Simulation summary

Q: What does harmonic transition-state theory on RPBE//rev-vdW-DF2 give for SiBrCl3* → SiCl3* + Br* on the Si-terminated tetragonal WSi2(112) surface?
A: The log10 of the reverse reaction rate per site in s⁻¹ at unit coverages and 300 °C is -6.6 and the log10 of the reactive sticking coefficient at 300 °C is -12.1.

Task: estimate the rev-vdW-DF2 result for MoO(NH2)* dissociation to MoO(NH)* and H* on the Mo/N termination of β-Mo2N(001) (remark: this method missed its lab check; the program warned about an electronic state).
Answer: activation barrier relative to the adsorbed reactant 1.14 eV

Q: What does PBEsol on r2SCAN geometries give for the (111) ISF in SiC (silicon carbide) (space group F-43m)?
A: The planar fault energy is -1.9 mJ/m².

Q: What does r2SCAN+rVV10 give for a free-standing HfO2 slab (parent phase: polar orthorhombic Pca21, orientation: (001), cation layers: 3) (P along c, adsorption of 1 OH⁻ on the P+ surface and 1 H⁺ on the P− surface per 26 Å²) (remark: not checked against measurements)?
A: The cation layer 1–2 spacing (numbering from the +P face) is 2.433 Å and the cation layer 2–3 spacing (numbering from the +P face) is 2.466 Å.

Q: What does ωB97M-V//ωB97X-D3(BJ) give for gaseous Ta(NEt)F2 (name: (ethylimido)difluorotantalum) (remark: not checked against measurements)?
A: The adiabatic EA is 1.40 eV.

Task: estimate the r2SCAN-D4//ωB97X-D3(BJ) result for the reaction of SiH4 with HI to form SiH3I and H2 in the gas phase (remark: the same calculation in ωB97M-V missed its lab check on activation energies).
Answer: H(TS) − H(separated reactants) at 298 K on the singlet (S = 0) surface 137.7 kJ mol⁻¹

Task: estimate the r2SCAN result for an O atom (bonded to 3 In and 1 Zn; to 3 In without the defect; 2.09 Å from the defect) at an O vacancy holding two H (charge 0; as two H on metals; the missing O was bonded to 3 In and 1 Zn; nearest metals In at 2.1 Å, In at 2.2 Å, Zn at 2.3 Å, In at 3.1 Å and In at 3.2 Å) in amorphous In-Ga-Zn-O (In:Ga:Zn = 10:1:1) (remark: not checked against measurements; a learned potential made the glass; with the core hole its sign may differ).
Answer: initial-state contribution to the O 1s binding energy shift from the average over O atoms in the defect-free film -0.06 eV and O 1s binding energy shift without final-state effects, relative to the same atom in the absence of the defect 0.38 eV

Q: What does r2SCAN+rVV10 give for a surface F atom (bonded to Al, and to Si of the adsorbate; 0.1 Å below the adsorbate-free surface's top heavy atom) beside reacted SiF4 (split into F3Si (on Al, F and O) and F (on Al)) on amorphous Al2O3 with 7.2 F per nm² (coverage 0.90 per nm²) (remark: one small patch, and a learned potential made the glass; the surface is metastable, as it has a lower form; other products may be lower)?
A: The F-Al bond distance is 1.72 Å and the F–Si(ads) bond length is 2.01 Å.